Q: What does DFT-LDA give for a bilayer of WSiGeN4 (N-Si-N-W-N-Ge-N from the bottom) on WSi2N4 sliding from AbBcBbA BaAcAaB to AbBcBbA CbBaBbC stacking (bottom-up stacking notation, uppercase anions, strained into a commensurate 1×1 cell) (remark: not checked against measurements)?
A: The peak interlayer shear stress (out of AbBcBbA BaAcAaB stacking) is 1298 MPa.

Q: What does DFT-LDA give for a bilayer of PtSSe (Se-Pt-S from the bottom) on PtSe2 sliding from AbC AbC to AbC BcA stacking (sites lettered from the bottom, anions in capitals, strained to a common lattice) (remark: not checked against measurements)?
A: The peak interlayer shear stress (out of AbC AbC stacking) is 1645 MPa.

Task: estimate the r2SCAN+rVV10 result for a bilayer of GaSe-type GaInSe2 (Se-Ga-In-Se from the bottom) on SnSe2 sliding from AbC AbbA to AbC BccB stacking (bottom-up stacking notation, uppercase anions, strained into a commensurate 1×1 cell) (remark: not checked against measurements; the shear stress is rough).
Answer: peak interlayer shear stress (out of AbC AbbA stacking) 330 MPa

Task: estimate the rev-vdW-DF2 result for a parallel MoSi$_2$N$_4$ bilayer sliding from AbBcBbA BcCaCcB to AbBcBbA CaAbAaC stacking (registry given bottom first, anions in caps) (remark: not checked against measurements).
Answer: peak interlayer shear stress 465 MPa

Task: estimate the r2SCAN+rVV10 result for a bilayer of GaSe-type GaInS2 (S-In-Ga-S from the bottom) on SnSe2 sliding from AbC AbbA to AbC BccB stacking (bottom-up stacking notation, uppercase anions, strained into a commensurate 1×1 cell) (remark: not checked against measurements; the shear stress is rough).
Answer: peak interlayer shear stress (out of AbC AbbA stacking) 280 MPa

Q: What does optB86b-vdW give for parallel bilayer WS$_2$ on the sliding pathway with initial state AbA BcB and final state AbA CaC (vertical pressure P$_z$ = 2 GPa, site labels in bottom-up order, uppercase anions) (remark: not checked against measurements)?
A: The peak interlayer shear stress is 828 MPa.